Computed values

## tetragonal AgGaPd2 (P4/mmm, No. 123)
LDA results
V/N: 14.4 Å3/atom

## hexagonal Mg5Si (P-62m, No. 189)
r2SCAN results
remark: doubtful: two programs disagree under PBEsol
ab-plane electron-phonon resistivity at 300 K: 16.85 μΩ cm
phonon-induced electrical resistivity in the c direction at 300 K: 14.27 μΩ cm
dimensionless electron–phonon coupling λel-ph: 0.533

## tetragonal BGa2Ru2Y (P4/mmm, No. 123)
vdW-DF3-opt1 results
ΔEf: -0.60 eV atom⁻¹

## Mg4IrCu (I422)
LDA results
N(E) within ~0.2 eV of EF: 0.202 states/eV per atom

## Ba2LuBiO6 (Fm-3m)
HSE06 results
ΔEf: -2.51 eV atom⁻¹

## tetragonal Cs4CuKO2Te (P4/mmm, No. 123), using the Cs4KCuO2Se cell parameters
r2SCAN results
remark: doubtful
ε∞ (isotropic average): 3.504
long-wavelength index of refraction (isotropic average): 1.872

## triclinic CuInNiPd (P-1, No. 2)
r2SCAN results
V/N: 14.1 Å3/atom

## Sn2CuO2Cl2 (C2/m)
r2SCAN+rVV10 results
V/N: 18.7 Å3/atom

## rhombohedral BiCl6K2Li (R3, No. 146)
HISS results
theoretical band gap: 5.21 eV

## trigonal BiCsHSc (P3m1, No. 156)
PBEsol results
bulk modulus: 19 GPa

## orthorhombic trilead tetraoxide (Pbam, No. 55), [010] axis strained uniaxially by +3%
HSE06 results
theoretical band gap: 1.85 eV
lab value: unstrained Pb3O4 (red lead, P42/mbc): band gap = 2.14 eV

## tetragonal CdFe2Y3 (P4/mmm, No. 123), using the Y3Fe2Zn cell parameters
PBEsol results
remark: without LO-TO splitting
highest phonon wavenumber at q = 0 (without LO–TO splitting): 197 cm-1

## hexagonal S4TaW (P-6m2, No. 187)
rVV10 results
lowest zone-center optical phonon frequency (negative if imaginary): 23.56 cm-1

## tetragonal CdGe2MgP4 (I-4, No. 82)
r2SCAN results
θD from elastic constants: 371.1 K

## tetragonal Co8Pd (I4/mmm, No. 139)
r2SCAN results
V/N: 11.3 Å3/atom

## monoclinic As4Li6LuY (C2/m, No. 12), (100) biaxial strain, ε∥ = +3%, ε⊥ = 0
r2SCAN results
total energy per atom referenced to zero strain: 14.51 meV/atom
average in-plane stress (tensile positive): 4.242 GPa